DFT results

Formula; Symmetry; Case; Method; Remark; Result
Heusler Co2MnTi; Fm-3m; -; RPBE; -; net magnetization 1.24 μB per atom
Ti2MoWCN; Pmm2; 2/2 SL; PET-OMAD-S (machine-learned potential); -; "shear modulus (VRH average) 90.17 GPa; VRH Young's modulus 236.5 GPa; νH 0.311; speed of sound (longitudinal, polycrystalline) 6.011 km/s; isotropic aggregate VS 3.145 km/s; Debye temperature from elastic constants 455.1 K"
Mg2STe; R3m; -; PBEsol+D3; -; CBM effective mass 0.22 mₑ
HfTiBC; Pmc2_1; 1/1 SL; DFT (PBE); doubtful: it includes the strain energy of another functional's geometry; E_f -0.61 eV atom⁻¹